First-principles data

| crystal | space group | method | calculated smallest valence-to-conduction band separation at the same k-point [eV] |
|---|---|---|---|
| Mg3Se2S | P6_3/mmc, hexagonal | HSE06 | 3.58 |